near-interface Si dangling bond (three N neighbours) with an extra Cl, Si<sub>3</sub>N<sub>4</sub> on polar-face Al<sub>0.25</sub>Ga<sub>0.75</sub>N, 1.0 Å into the amorphous Si3N4 from interface 2, the N face, (000-1), of Al0.25Ga0.75N against Si3N4 / HISS (remark: one site in one model; shallow levels aren't counted; a lower structure may be missing) / stable charge across the gap of Al0.25Ga0.75N: 0.00 e